Computed values

1. SiGeO4 in C2221, #20: r²SCAN average bond length from Ge to its 4 closest atoms 1.735 angstrom